First-principles data

* copper [Fm-3m], platinum impurity atom on the (100) facet, substitutional Pt on a top-layer Cu site at the step foot of unreconstructed vicinal (9 -1 1), 11.4 Å wide terraces, one Pt every 7.6 Å along the [011] step direction: PBEsol vertical position with respect to the bulk-terminated step edge (positive upward) -1.66 Å, lateral distance from the unrelaxed step edge (positive towards the lower terrace) 1.34 Å, nearest Pt–Cu separation 2.52 Å